First-principles data

We ran PBEsol+D3(BJ) on a nanosheet of ordered In0.5Ga0.5Se (space group P-3m1, No. 164) (layer count 3) and found that its harmonic mean of the directional hole effective masses is 1.560 m_0.